DFT results

Cr2AsPS8 [Cm] / PBEsol+U+SOC / calculated band gap: 0.69 eV
Pd7Cu5, (100) film, about 7 Å thick ({10-10} on the underlying hexagonal axes), with Li for the outermost Cu / MGGAC / calculated band gap: 0.00 eV
Ca<sub>2</sub>Cu<sub>2</sub>Si (calcium copper silicide) [C2/c] / vdW-DF2 / calculated band gap: 0.00 eV
CdGePAs [Cc], (010) surface, 4.1 Å film / HSE06 / calculated band gap: 1.68 eV
Au-Al compound Au<sub>2</sub>Al, thin film exposing the (110) face, thickness ~8 Å, In replacing the outermost Al atoms / vdW-DF3-opt2 / calculated band gap: 0.00 eV
Mg-Sc-Pd-Ga compound MgScPd<sub>4</sub>Ga<sub>2</sub> [R-3m] / HSE06 / calculated band gap: 0.00 eV
Ta-W-Mo compound Ta<sub>3</sub>W<sub>2</sub>Mo [P2/m] / vdW-DF3-opt2 / calculated band gap: 0.00 eV
Ta-Au compound TaAu<sub>5</sub> [P4/mmm], (1 1 0) face, film thickness 4.1 Å / HSE06 / calculated band gap: 0.00 eV